r2SCAN0 gives ScNb2O6 (space group P42/mnm) a largest atomic magnetic moment of 0.46 μ_B and a volume magnetization μ$_{0M}$ of 0.11 T.
r2SCAN+rVV10 gives NaLiTe(210) surface (space group Pnma, no. 62) a γ$_{surf}$ of 0.5 J/m2.